ordered AlSb₀.₅As₀.₅ (#115), superlattice, 1/1 stacking by GGA-PBEsol → transverse elastic wave velocity in the polycrystal 2.907 km/s, Debye characteristic temperature from elastic data 322.0 K
As₂In₃P (#44) by SevenNet-l3i5 (machine-learned potential) → transverse elastic wave velocity in the polycrystal 2.207 km/s, Debye characteristic temperature from elastic data 239.7 K